Simulation summary

* a 4-atom Cu cluster on bare TiN(111), ending in Ti, unreacted with the surface: GGA-PBEsol (remark: the same calculation in r2SCAN+rVV10 missed its lab check; the slab's magnetism may be an artefact) energy of the heaped or upright form less the flat-lying form 1.33 eV
* monoclinic P21/c Hf₀.₅Zr₀.₅O₂ with 6.25% cation-site Ga doping and 1.56% of O sites vacant for charge compensation, on a (001) polar-phase template at 0% epitaxial strain, in its own energetically favored orientation, one Hf₁₅Zr₁₅Ga₂O₆₃ quasirandom configuration: r²SCAN+rVV10 mean Z* of Ga 3.50 e, mean Z* of Hf 5.13 e, mean Z* of Zr 5.22 e, mean Z* of O -2.58 e
* the reaction MoI4* + Si* → MoI3* + SiI* on Si-terminated tetragonal MoSi2(112): optB88-vdW//rev-vdW-DF2 (remark: this method puts whole depositions too far uphill; the surface itself rearranges) ΔE_rxn (species adsorbed separately) -1.22 eV
* aqueous-phase scission of the tungsten–oxygen bond in WO₂(OH)-OWO₂OH (a molecular model for WO₃) by NH₃, 3 extra explicit H2O, [etchant] = 1 M, incoming ligand coordinates to the metal first: LC-ωPBE-D3(BJ)/SMD//B3LYP-D4 (remark: this method missed its lab check; the change with temperature is unreliable; the metal has fewer neighbors than in many solids, so may react far more easily than its film; the metal may hold too few waters; ωB97M-V's barriers on metals are below measured ones; forms with a further bridge, which can be much lower, were left out) log₁₀(k_TST/s⁻¹) per bond (80 °C, [etchant] = 1 M) 1.9
* Mo(110)/w-Al₀.₆₇Sc₀.₃₃N(0001)/Mo(110) capacitor in short circuit, 8 cation planes thick, ordered alloy with zigzag chains of the rarer cation, bcc Mo strained to fit the film, abrupt single-domain model, with 2/3 N added for each outermost cation at its top interface, polarized away from the top interface: LDA on r²SCAN+rVV10 geometries (remark: not checked against measurements; an electrode reconstructed; includes any change in the interface's reconstruction) energy change on adding nitrogen to the stoichiometric interface from N₂ at 0 K, no correction applied -1.09 eV per N added
* gaseous Si(NHtBu)2, name: bis(tert-butylamido)silicon: ωB97X-D3(BJ) stockholder (Hirshfeld) charge on Si 0.16 e, Hirshfeld charge on each tert-butylamido ligand -0.08 e
* hexagonal wurtzite Ga₀.₇₅Sc₀.₂₅N with compensating cation and N vacancies at sublattice site fractions of 4.17% and 4.17% respectively, σ = 0, Ga₃₄Sc₁₂N₄₆ SQS (one configuration), homogeneous P reversal, wurtzite → h-BN-like → inverted wurtzite: GGA-PBEsol (remark: the same calculation in r2SCAN+rVV10 missed its lab check; includes an atom's hop to another site; real films switch at far lower fields) intrinsic switching field from the maximum slope of the energy path, forward 29.4 MV/cm, intrinsic switching field from the maximum slope of the energy path, backward 29.4 MV/cm
* the gas-phase reaction Ru(EtCp)(dmpd) → Ru(EtCp) + dmpd, dmpd: 2,4-dimethylpentadienyl: a collision-limit estimate on r²SCAN-D4//PBE0-D3(BJ) with Lindemann falloff (remark: not checked against measurements) log k upper limit (base 10, k in s⁻¹) at 300 °C and 100 Pa N₂ -23.6
* amorphous phase of In-Ga-Zn-O with 1:2:1 cation stoichiometry, O atom (bonded to 2 Ga and 1 Zn; 3.58 Å from the defect) at an O vacancy (charge +2; the missing O was bonded to 2 In and 1 Ga; nearest metals Ga at 2.0 Å, In at 2.0 Å, In at 2.9 Å, In at 3.4 Å and Ga at 3.5 Å): r²SCAN (remark: not checked against measurements; a learned potential made the glass; includes a lasting rearrangement of the glass; without the cell's charged background, about 0.2 eV higher per unit of positive charge; with the core hole its sign may differ) initial-state O 1s core-level binding energy shift relative to the O average in the defect-free film 0.05 eV, O 1s binding energy shift in the initial-state approximation, relative to the same atom without the defect -0.14 eV
* gas-phase ligand exchange Cu(Me-amd) + AlCl3 → CuCl + Al(Me-amd)Cl2, Me-amd: N,N'-dimethylacetamidinate: transition-state theory with Eckart tunneling on PW6B95-D3(BJ)//ωB97X-D3(BJ) (remark: not checked against measurements; in ωB97M-V at 300 °C it's limited by collisions, so only an upper bound; overstated, as the saddle lies below the reactants; the pair may be trapped as a complex) log10 of the bimolecular rate constant in cm³/(molecule·s) at 100 °C (high-pressure limit) -9.6, log10 of the bimolecular rate constant in cm³/(molecule·s) at 200 °C (high-pressure limit) -9.5, log10 of the bimolecular rate constant in cm³/(molecule·s) at 300 °C (high-pressure limit) -9.5, log10 of the bimolecular rate constant in cm³/(molecule·s) at 400 °C (high-pressure limit) -9.5
* the aqueous conversion of [TiO(C2H4NO2)(OH)3(H2O)]²⁻ (distorted octahedral, singlet, ligand bound by 1 amine N) to [TiO(C2H4NO2)(OH)3]²⁻ (trigonal bipyramidal, singlet, ligand bound by 1 amine N), balanced by liquid water; ligand, in any protonation state: glycinate: r²SCAN-D4/SMD//B3LYP-D4 with no outer waters (remark: not checked against measurements) standard Gibbs energy change (ΔG°, 25 °C) -8.6 kJ/mol
* the gas-phase oxidative addition Rh(acac) + SiH2Cl2 → RhH(SiHCl2)(acac), acac: acetylacetonate: ωB97M-V//ωB97X-D3(BJ) (remark: this method missed its lab check on transition metals' reaction enthalpies; a ground state's spin is unsure; the bond is only partly broken in the product) 298 K reaction enthalpy -194.8 kJ/mol, molar Gibbs energy change on reaction at 100 °C and a pressure of 1 bar -123.8 kJ/mol, molar Gibbs energy change on reaction at 200 °C and a pressure of 1 bar -104.0 kJ/mol, molar Gibbs energy change on reaction at 300 °C and a pressure of 1 bar -84.4 kJ/mol, molar Gibbs energy change on reaction at 400 °C and a pressure of 1 bar -64.9 kJ/mol
* amorphous phase of In-Ga-Zn-O with 4:2:3 cation stoichiometry, O atom (bonded to 1 In and 2 Zn; to 2 In and 2 Zn without the defect; 1.88 Å from the defect) at interstitial H (charge -1; as a hydroxyl; nearest metals Zn at 2.5 Å, In at 2.5 Å, In at 2.5 Å, In at 2.7 Å and Zn at 2.9 Å): HSE06 on r²SCAN geometries (remark: such values missed their lab check; a learned potential made the glass; it may ionize in a larger cell; metals trap two of the electrons, and in HSE06 such forms are almost never as stable as charge +1) C_Q(¹⁷O) -2.10 MHz
* clean Cu(111), RuO4 adsorbed on a full inhibitor layer of pyrrole (bound by pyrrole → C4H4N* + ½ H2; 4.0 per nm²), lateral cell area 1.48 nm², under 10 Pa of gas: transition-state theory on r²SCAN+rVV10 (remark: not checked against measurements; with estimated vibrations) log10 of the fractional coverage of physisorbed or chemisorbed intact molecules in equilibrium with the gas at 250 °C, not counting reactions 0.0
* InP (F-43m) with Bi on 6.25% of the P sites (1.2×10²¹ cm⁻³), periodic array of neutral dopants, at the undoped r2SCAN+rVV10 lattice, no spin-orbit coupling: LAK on r²SCAN geometries (remark: not checked against measurements) no. of free carriers per dopant (host conduction or valence band) 0.00
* monolayer SnTe in the SnS structure, with -4% biaxial strain applied, after relaxing an initially polar structure: DFT-LDA (remark: not checked against measurements; it has no polar well) armchair-direction cell parameter 4.258 Å, lattice parameter in the zigzag direction 4.259 Å, thickness between the outermost atomic planes 3.29 Å, armchair-axis polar displacement δ of the metal atoms 0.000 Å, armchair 2D stress σac (positive = tensile) -3.99 N/m, zigzag-direction 2D stress (positive in tension) -3.99 N/m
* monoclinic Hf₀.₅Zr₀.₅O₂ of space group P21/c doped with La (12.5% of cation sites) and Si (6.25% of cation sites), compensated by vacancies on 3.12% of O sites, cell and ions relaxed to zero stress, single Hf₁₃Zr₁₃La₄Si₂O₆₂ SQS cell: HSE06 on r²SCAN+rVV10 geometries (remark: not checked against measurements) energy relative to the polar o-phase (Pca2_1) -1.4 meV per formula unit
* H/Si₀.₅Ge₀.₅(100)-(2×1) at a coverage of 1 H per dimer atom, recoil ejection of GeH from the surface, kick along the outward normal to the group GeH as a whole, which has 1 Ge-Ge and 2 Ge-Si bonds to the surface and whose Ge lies 1.46 Å below the highest atom, 1.22 nm² cell at 0 K: r²SCAN molecular dynamics (remark: not checked against measurements) threshold energy for recoil ejection 9.06 eV, threshold recoil energy / frozen-atom removal energy 1.45
* α-cristobalite SiO2(101) with 4.9 Cl per nm², recoil ejection of Cl from the surface, kick along the outward normal to the Cl atom, which has 1 Cl-Si bond to the surface and is outermost, 1.63 nm² cell at 0 K: r²SCAN+rVV10 on r²SCAN geometries (remark: not checked against measurements) energy to remove a neutral Cl atom to infinity without relaxation 5.12 eV
* gas-phase EI fragmentation pathway AlCl₃(PH₃) + e⁻ → AlCl₂(PH₃) + Cl⁺ + 2e⁻: ωB97M-V//ωB97X-D3(BJ) (remark: not checked against measurements) 0 K thermochemical threshold energy 18.27 eV
* H interstitial in amorphous Ga₂O₃: DD-PBE0 (remark: a learned potential made the glass; not checked against measurements; in r2SCAN it would probably ionise first at some sites) σ of the lowest single-hop Em over sites (H transfer from metal to metal, charge -1) 0.47 eV
* molecule of O₂ occupying an interstice in an amorphous oxide of In and Zn in the atomic ratio 1:1, at a site beside a void where it rests at charge -1 as a superoxide ion, with O bonded to Zn at 1.99 Å, Zn at 2.09 Å, and O bonded to Zn at 2.32 Å, In at 2.41 Å, Fermi level at the conduction band minimum, against O2 gas: HSE06 (relaxed in HSE06) (remark: a learned potential made the glass; not checked against measurements, and a related check on crystals missed; without dispersion; one site in one model) defect formation energy, q = -1 1.29 eV
* amorphous phase of In-Ga-Zn-O with 1:1:2 cation stoichiometry, O atom (bonded to 2 In and 1 Zn; 3.61 Å from the defect) at an O vacancy (charge 0; the missing O was bonded to 1 Ga and 2 Zn; nearest metals Ga at 1.5 Å, Zn at 1.6 Å, Zn at 1.7 Å, Zn at 3.2 Å and Ga at 3.3 Å): HSE06 on r²SCAN geometries (remark: such values missed their lab check; a learned potential made the glass) C_Q(¹⁷O) 5.51 MHz
* AlN(0001) with NH₃ adsorbed on a quarter of the first-layer Al atoms and NH₂ on all the others, F atom (bonded to Al of the surface; accepting an H bond from F, accepting 2 H bonds from N) of reacted F2 (split into HF (with H from the slab, with no bond to the surface) and F (on Al)), at a coverage of 1.00/nm²: HSE06 ΔSCF on r²SCAN+rVV10 geometries (remark: not checked against measurements; the slab has an unscreened polarization field; other products may be lower) F 1s core-electron binding energy shift (ΔCEBE) relative to F bound to F in an isolated F₂ molecule -7.23 eV
* W(C6H6)2 adsorbed on W(110): optB88-vdW//rev-vdW-DF2 (remark: the same calculation in rev-vdW-DF2 missed its lab check) adsorption energy (negative values indicate binding) -1.71 eV, ΔEf (vs. W(s), CH₄(g), H₂(g)) 13.48 eV
* reaction BCl₂(NCO)(g) + e⁻ → BCl(NCO)⁺(g) + Cl⁻(g) + e⁻: PBE0-D3(BJ)//ωB97X-D3(BJ) (remark: not checked against measurements) 0 K thermochemical threshold energy 8.51 eV
* amorphous gallium-zinc oxide (1:1 Ga:Zn), Zn atom (bonded to 3 O and 1 H; to 4 O without the defect; 1.66 Å from the defect) at an O vacancy holding one H (charge -1; as H on metal; the missing O was bonded to 2 Ga and 2 Zn; nearest metals Ga at 1.3 Å, Zn at 1.8 Å, Zn at 2.1 Å, Zn at 3.2 Å and Zn at 3.4 Å): r²SCAN (remark: such values missed their lab check; a learned potential made the glass; metals trap two of the electrons, and in HSE06 such forms are almost never as stable as charge +1) ⁶⁷Zn NQCC (C_Q) 25.0 MHz, η (EFG) 0.69
* 4H-silicon carbide, carbon vacancy, 4H polytype, charge -1, spin 1/2, on the quasi-cubic site of C, about Cs symmetry, nucleus: C with 4 Si at 1.86 to 1.89 Å, 1.88 Å from the atom with the most spin, mean of 2 alike: HSE carbon-13 contact hyperfine coupling 5.96 MHz, ¹³C anisotropic hyperfine parameter b (A∥ = a + 2b) 1.75 MHz, atomic spin population (Voronoi partitioning) 0.015 electrons, integrated s spin density inside the atomic PAW sphere 0.001 electrons, local p-channel spin population (PAW-sphere projection) 0.006 electrons
* Si(110), with one F on each top Si atom, etch step (*Si)SiF3 + HF(g) → *SiH + SiF4(g) (HF breaking the last Si-Si back bond; once the site has reacted with 2 F2), 1.25 nm² cell: r²SCAN+rVV10 Si-F distance at the transition state (a bond that the reaction forms) 1.90 Å, Si-H distance at the transition state (a bond that the reaction forms) 1.95 Å, fluorine–hydrogen separation in the transition state for the bond that breaks 1.06 Å, TS bond distance of the Si–Si bond cleaved in the reaction 2.64 Å, lower bound on the wavenumber of the unstable (imaginary) mode at the TS 523 cm^-1
* amorphous TiO2 with 4.1 OH per nm², reaction [C4H9S]* + Ru(EtCp)2 → EtCp* + [C4H9S]Ru(EtCp) (Ru(EtCp)2 = bis(ethylcyclopentadienyl)ruthenium) at a full inhibitor layer of butanethiol (bound by BuSH + OH* → C4H9S* + H2O; 2.7 per nm²), less one molecule per cell,, 1.46 nm² cell, gas at 10 Pa: transition-state theory on rev-vdW-DF2//r²SCAN+rVV10 (remark: not checked against measurements; a higher saddle may lie on the way; from a constrained structure, not a true saddle; one patch of a glass that a learned potential made; the constraint may raise the top; the products lie above the transition state; with estimated vibrations) Arrhenius Ea of the reaction from the adsorbed state at 250 °C 2.08 eV, base-10 logarithm of the unimolecular rate constant from the adsorbed state in s⁻¹ at 250 °C -7.4, log10 γ (γ = reaction probability per collision) at 250 °C -19.6
* gas-phase reaction CH3CH2OH + Si(O)(OSiH3)2 → Si(OH)(OSiH3)2(OCH2CH3), second reactant: a molecular model of a silanone, which is an Si=O; surface modeled: silica: PBE0-D3(BJ)//ωB97X-D3(BJ) (remark: not checked against measurements) 298 K reaction enthalpy -304.3 kJ/mol
* thermal ALD of Mo on Mo(110) from Mo(PhEt)2, then O2, then CH3OH, doses: 10 Pa for 2 s then 100 Pa for 10 s then 100 Pa for 10 s, with 5 s purges, PhEt: ethylbenzene: a mean-field microkinetic model on r²SCAN+rVV10//rev-vdW-DF2 (worse than guessing on published processes) (remark: this model missed its lab check; the model has no sink for the precursor's carbon, so any that stays limits growth; saturation is unsure, as dense layers rebuild the surface; no growth of Mo, with solid Mo2C favoured; that may be false, as this functional puts deposition too far uphill) net Mo GPC at 200 °C 0.037 atoms/nm²